| Formula | Symmetry | Case | Theory | Remark | Result |
|---|---|---|---|---|---|
| NbW2MoSe8 | P3m1 | - | r²SCAN+D3(BJ) | - | density of states within about 0.4 eV of the Fermi energy 0.204 states/eV per atom |
| Hf2ZrTi2N5 (hafnium zirconium titanium nitride) | I4/mmm, tetragonal | oxygen replacing nitrogen (O_N) (next to 4 Hf, 1 Ti and 1 Zr), 4% O | DFT (PBE) | - | density of states within about 0.4 eV of the Fermi energy 0.383 states/eV per atom |
| Ti-W-Al compound TiWAl6 | C2/m, monoclinic | indium replacing aluminum (In_Al) (next to 8 Al, 2 Ti and 2 W), 1 in 18 | r2SCAN meta-GGA | - | density of states within about 0.4 eV of the Fermi energy 0.255 states/eV per atom |
| L12 InAg3 | - | neutral silver vacancy (V_Ag), 32-atom cell | DFT (PBE) | doubtful | density of states within about 0.4 eV of the Fermi energy 0.321 states/eV per atom |
| HfTaCr4N6 | P3m1 | Ru substituting for Cr (site 2 of 4), 25% Ru | r2SCAN meta-GGA | not the ground state | density of states within about 0.4 eV of the Fermi energy 0.336 states/eV per atom; spin polarisation near the Fermi level 30.80 %; total spin magnetic moment of the cell 7.541 μB; maximum local spin moment 2.720 μB |
| Nb3Te4 | P63/m | neutral Te vacancy (6-fold site), 28-atom cell | SCAN | - | density of states within about 0.4 eV of the Fermi energy 0.401 states/eV per atom |
| Cu2TlTe2 (copper thallium telluride) | I4/mmm, tetragonal | neutral thallium on the tellurium site (Tl_Te), 25-atom cell | DFT (PBEsol) | - | density of states within about 0.4 eV of the Fermi energy 0.389 states/eV per atom |
| Ru-Co-Al compound RuCo5Al6 | P4/mmm, tetragonal | iridium replacing cobalt (Ir_Co) (site 1 of 3), 1 in 10 | WC | - | density of states within about 0.4 eV of the Fermi energy 0.392 states/eV per atom |
| WAsI | Pm, monoclinic | - | r²SCAN+rVV10 | - | density of states within about 0.4 eV of the Fermi energy 0.445 states/eV per atom |
| Mo3ReTe8 (molybdenum rhenium telluride) | Pmm2, orthorhombic | antimony replacing tellurium (Sb_Te) (site 4 of 4), 3.12% Sb | rVV10 | - | density of states within about 0.4 eV of the Fermi energy 0.333 states/eV per atom |
| LiCoAs (lithium cobalt arsenide) | P4/nmm, tetragonal | neutral arsenic on the lithium site (As_Li), 24-atom cell | WC | - | density of states within about 0.4 eV of the Fermi energy 0.625 states/eV per atom; spin polarisation near the Fermi level 4.46 %; total spin magnetic moment of the cell 0.639 μB; maximum local spin moment 0.087 μB |
| barium ferroniobate | Amm2, orthorhombic | neutral barium vacancy (V_Ba), 30-atom cell | r²SCAN+rVV10 | not the ground state | density of states within about 0.4 eV of the Fermi energy 0.030 states/eV per atom; spin polarisation near the Fermi level 91.20 %; total spin magnetic moment of the cell 13 μB; maximum local spin moment 3.711 μB |
| Ta-V-Cr compound TaV4Cr | F-43m, cubic | - | TPSS | - | density of states within about 0.4 eV of the Fermi energy 0.726 states/eV per atom |
| ordered Al0.75In0.25 | I4/mmm, tetragonal | - | DFT (PBE) | - | density of states within about 0.4 eV of the Fermi energy 0.421 states/eV per atom |
| AlZr2AsTe2 | P-4m2, tetragonal | germanium replacing arsenic (Ge_As), 25% Ge | r²SCAN+rVV10 | - | density of states within about 0.4 eV of the Fermi energy 0.210 states/eV per atom |
| TiNbC2 | R-3m | - | r²SCAN+rVV10 | - | density of states within about 0.4 eV of the Fermi energy 0.302 states/eV per atom |
| Si3C | Imm2, orthorhombic | boron replacing silicon (B_Si) (site 1 of 3), 8.33% B | revPBE | - | density of states within about 0.4 eV of the Fermi energy 0.102 states/eV per atom |
| Ta-Mo compound TaMo | Cmmm, orthorhombic | manganese replacing molybdenum (Mn_Mo), 6.25% Mn | optB88-vdW | - | density of states within about 0.4 eV of the Fermi energy 0.712 states/eV per atom |
| BiRuO3 | R3c | neutral Ru-on-Bi antisite, 30-atom cell | DFT (PBEsol) | - | density of states within about 0.4 eV of the Fermi energy 0.573 states/eV per atom |
| LaRuSi | P4/nmm | - | SCAN | - | density of states within about 0.4 eV of the Fermi energy 0.625 states/eV per atom |
| Mg16ScAl12 | I-43m | Ag substituting for Mg (16-fold site), 1 in 16 | r2SCAN meta-GGA | - | density of states within about 0.4 eV of the Fermi energy 0.358 states/eV per atom |
| YIn3N4 (yttrium indium nitride) | Pm-3m, cubic | selenium replacing nitrogen (Se_N) (next to 4 In and 2 Y), 1 in 16 | r2SCAN meta-GGA | - | density of states within about 0.4 eV of the Fermi energy 0.050 states/eV per atom |
| A15 OsMo3 | Pm-3n, cubic | - | DFT-LDA | - | density of states within about 0.4 eV of the Fermi energy 0.963 states/eV per atom |
| TaWS3Te | P3m1 | - | DFT (PBE) | doubtful | density of states within about 0.4 eV of the Fermi energy 0.384 states/eV per atom |
| copper monoxide | P42/mmc, tetragonal | nitrogen replacing oxygen (N_O), 12.5% N | DFT-LDA | - | density of states within about 0.4 eV of the Fermi energy 0.504 states/eV per atom |
| Si4Ge3C | P-43m | neutral Ge-on-C antisite, 64-atom cell | optB88-vdW | - | density of states within about 0.4 eV of the Fermi energy 0.066 states/eV per atom |
| CuC2N2S2 | P-1, triclinic | boron replacing carbon (B_C), 25% B | revPBE+D3(BJ) | doubtful: the average over energy may be far from the value at the Fermi level itself, and can even change the other way | density of states within about 0.4 eV of the Fermi energy 0.333 states/eV per atom |
| TiMoS4 (titanium molybdenum sulfide) | P-6m2, hexagonal | antimony replacing titanium (Sb_Ti), 1 in 4 | optB88-vdW | - | density of states within about 0.4 eV of the Fermi energy 0.242 states/eV per atom |
| SnGe3 | P3m1 | neutral Ge vacancy (site 5 of 6), 32-atom cell | vdW-DF-cx | doubtful: a label or description may not fit the structure that was computed | density of states within about 0.4 eV of the Fermi energy 0.226 states/eV per atom |
| Sr3CaMg8 | P3m1 | - | DFT (PBE) | doubtful | density of states within about 0.4 eV of the Fermi energy 0.770 states/eV per atom |
| Ta4CrW3N8 (tantalum chromium tungsten nitride) | P3m1, trigonal | - | DFT (PBEsol) | - | density of states within about 0.4 eV of the Fermi energy 0.334 states/eV per atom; spin polarisation near the Fermi level 28.82 %; maximum local spin moment 2.266 μB; mixing enthalpy with respect to P-6m2 TaWN2 and P-6m2 TaCrN2 -41.68 meV/atom |
| In2GaAl3As6 | C2/m | Cd substituting for In, 1 in 6 | DFT (PBE) | - | density of states within about 0.4 eV of the Fermi energy 0.373 states/eV per atom |